First-principles data

Calculations on PaCr$_{2}$RbO$_{8}$ (#12) with r²SCAN yield an electrons per atom (filled shells, Rb 4p) of 6.0, a band centre from the valence band top (filled shells, Rb 4p) of -10.60 eV, an electrons per atom (filled shells, Cr 3d) of 3.9, a band centre from the valence band top (filled shells, Cr 3d) of -5.07 eV, an electrons per atom (filled shells, Pa 6d) of 1.6 and a band centre from the valence band top (filled shells, Pa 6d) of -5.16 eV.

Calculations on AcPa2NpO8 (I-4m2) with r²SCAN yield a hole mass (in the ab plane) of 4.5 m_e and a hole mass (along c) of 37 m_e.

With r²SCAN, we obtain for SrRhAl4Si2 (P4/mmm) a wavelength (dip in reflectance) of 430 nm and a reflectance (dip in reflectance) of 49 %.

With r²SCAN, we obtain for Sn$_{3}$CuIr$_{4}$La$_{2}$ (#115) a permittivity at 633 nm (ε1) of -2.1 and a permittivity at 633 nm (ε2) of 18.

Calculations on C2H3AgN4 (C2/c, No. 15) with r2SCAN+rVV10 yield a mean Bader charge (Ag) of 0.62 e, a mean Bader charge (C) of 0.52 e, a mean Bader charge (N) of -0.46 e and a mean Bader charge (H) of 0.06 e.

Calculations on SnCa$_{2}$Br$_{6}$ (#162) with r2SCAN+rVV10 yield a distance to the next valence band of 1.47 eV.

With r²SCAN, we obtain for Mg2Ni3P (R-3m) a field gradient Vzz (Mg) of -1.45 ×10²¹ V/m², a field gradient's asymmetry (Mg) of 0.00, a quadrupole coupling size (Mg) of 6.98 MHz, a highest NQR line (Mg) of 2.09 MHz, a field gradient Vzz (Ni) of 5.17 ×10²¹ V/m² and a field gradient's asymmetry (Ni) of 0.50.

Calculations on Ba6As2PN (P21/c) with r2SCAN+rVV10 yield a nearest neighbours (Ba–N) of 2.75 Å, a nearest neighbours (Ba–P) of 3.11 Å and a nearest neighbours (Ba–As) of 3.27 Å.

With r2SCAN+rVV10 shifted to the HSE06 gap, we obtain for MnCs$_{2}$Se$_{2}$ (#72) an onset of direct absorption at 1 per μm of 3.47 eV, a computed onset above band gap of 0.27 eV, an onset of direct absorption at 10 per μm of 3.70 eV, a direct absorption at 589 nm of 0.00 per μm and an efficiency of an ideal solar cell 0.5 μm thick by direct absorption of 1.2 %.

With r²SCAN, we obtain for Np$_{2}$AsN$_{2}$ (#164) a sizes of spin moments (with spin-orbit coupling, Np) of 2.24 μB, a sizes of spin moments (with spin-orbit coupling, As) of 0.28 μB, a sizes of spin moments (with spin-orbit coupling, N) of 0.21 μB and a net spin moment (with spin-orbit coupling) of 4.75 μB per formula unit.

With r²SCAN, we obtain for AlAgY (#62) a resistivity times mean free path along worst axis of 25.9 ×10⁻¹⁶ Ω m².

Calculations on Pd$_{3}$Y$_{2}$Ca$_{2}$ (#166) with r²SCAN yield an interband ε2 (0.5 eV) of 58, an interband ε2 (0.75 eV) of 55, an interband ε2 (1 eV) of 37, an interband ε2 (1.25 eV) of 21, an interband ε2 (1.5 eV) of 16 and an interband ε2 (2 eV) of 12.

Calculations on Sn$_{2}$CuPd$_{4}$Ca (#166) with r²SCAN yield a colour CIELAB (L*) of 77, a colour CIELAB (a*) of 1, a colour CIELAB (b*) of 10 and a colour CIELAB (C*) of 10.

Calculations on Cr$_{2}$K$_{3}$P$_{3}$S$_{12}$ (#14) with r2SCAN+rVV10 yield a hole mass (along b) of 19 m_e and a hole mass (along a) of 30 m_e.

With r2SCAN with spin–orbit coupling, we obtain for CeAgKCl$_{6}$ (#163) a valence spin splitting of 0.00 meV, a valence spin splitting coefficient α of 0.00 eV Å, a conduction spin splitting of 0.00 meV and a conduction spin splitting coefficient α of 0.00 eV Å.

Calculations on C14H8Se2 (P21/c) with r2SCAN+rVV10 shifted to the HSE06 gap yield an onset of direct absorption at 1 per μm of 3.11 eV, a computed onset above band gap of 0.01 eV, an onset of direct absorption at 10 per μm of 3.25 eV, a direct absorption at 589 nm of 0.00 per μm and an efficiency of an ideal solar cell 0.5 μm thick by direct absorption of 3.2 %.

With r2SCAN+rVV10, we obtain for C$_{6}$H$_{13}$Cl$_{2}$NO (#2) an electron density of states mass of 3.9 m_e, an effective density of conduction states at 300 K of 1.9e+20 per cm³, a distance to the next conduction band of 0.17 eV, a hole mass of 2.9 m_e, a hole density of states mass of 6.3 m_e and an effective density of valence states at 300 K of 4e+20 per cm³.

With r2SCAN+rVV10, we obtain for SnLa$_{8}$Sb$_{3}$Te$_{4}$ (#166) a shear modulus of 31.5 GPa, a Young's modulus of 79.8 GPa, a Poisson ratio of 0.27, a density of 6.33 g/cm³, a hydrostatic bulk modulus of 57.0 GPa and a universal anisotropy index of 2.1.

With r²SCAN, we obtain for Hg$_{2}$Sr (#74) a permittivity at 633 nm (ε1) of -7.9 and a permittivity at 633 nm (ε2) of 15.

With r²SCAN, we obtain for PtScSr (#129) an interband ε2 (0.5 eV) of 41, an interband ε2 (0.75 eV) of 26, an interband ε2 (1 eV) of 13, an interband ε2 (1.25 eV) of 15, an interband ε2 (1.5 eV) of 24 and an interband ε2 (2 eV) of 13.

With r²SCAN, we obtain for NpYRb$_{2}$O$_{6}$ (#225) a bulk modulus of 113 GPa.

In experiments on P (black phosphorus, Cmce), the hole mass is 0.166 m_e (single crystal, cyclotron mass, field perpendicular to bc plane, 10.4 meV, cyclotron resonance). Calculations on elemental phosphorus (#10) with r2SCAN+rVV10 yield an electron mass within layers of 0.14 m_e, an electron density of states mass of 0.21 m_e, an effective density of conduction states at 300 K of 2.5e+18 per cm³, a distance to the next conduction band of 1.66 eV, a hole mass of 0.42 m_e and a hole mass within layers of 0.34 m_e.

Calculations on Ca2Mg3Ga (Cm) with r²SCAN yield an interband ε2 (3 eV) of 5.4 and an interband ε2 (5 eV) of 3.3.

Calculations on Pb$_{2}$LiCsCl$_{6}$ (#1) with r2SCAN+rVV10 yield a nearest neighbours (Li–Cl) of 2.42 Å, a nearest neighbours (Pb–Cl) of 2.79 Å and a nearest neighbours (Cs–Cl) of 3.35 Å.

With r2SCAN with spin–orbit coupling, we obtain for FeHf$_{2}$Sc (#63) a magnetic anisotropy constant of 2.46 MJ/m³ and a magnetic anisotropy energy of 1.2 meV per magnetic atom.

With r2SCAN+rVV10, we obtain for C$_{8}$H$_{24}$As$_{6}$BiN$_{2}$RbS$_{12}$ (#148) an energy above hull of 51 meV/atom, a cohesive energy of 3.68 eV/atom, a density of 2.76 g/cm³ and a formation energy with spin-orbit coupling of -0.234 eV/atom.

Calculations on Y$_{6}$C$_{2}$Bi$_{3}$ (#139) with r2SCAN+rVV10 yield a resistivity times mean free path along worst axis of 215 ×10⁻¹⁶ Ω m².

Calculations on NiBi$_{2}$O$_{6}$ (#58) with r2SCAN+U yield an elastic constant (C11) of 105 GPa, an elastic constant (C12) of 68.9 GPa, an elastic constant (C13) of 84.9 GPa, an elastic constant (C22) of 249 GPa, an elastic constant (C23) of 84.5 GPa and an elastic constant (C33) of 217 GPa.

With r²SCAN, we obtain for NpPa$_{2}$K$_{3}$N$_{6}$ (#12) an electrons per atom (filled shells, K 3p) of 6.0, a band centre from the valence band top (filled shells, K 3p) of -14.78 eV, an electrons per atom (filled shells, Pa 6d) of 1.9, a band centre from the valence band top (filled shells, Pa 6d) of -3.06 eV, an electrons per atom (filled shells, Pa 5f) of 1.6 and a band centre from the valence band top (filled shells, Pa 5f) of -1.88 eV.

With r²SCAN, we obtain for AlZnAu (#216) a states at the Fermi level per eV per atom of its element (Au 5d) of 0.073, a states at the Fermi level per eV per atom of its element (Zn 3d) of 0.010 and a states at the Fermi level per eV per atom of its element (Al 3p) of 0.53.

With r²SCAN, we obtain for ZrZn8 (I4/mmm) a mean Bader basin volume (Zr) of 15.3 Å³ and a mean Bader basin volume (Zn) of 15.1 Å³.

Calculations on CsK3ZnBi2 (P6_3/mmc, No. 194) with r2SCAN+rVV10 yield a volume of 42.1 Å³ per atom.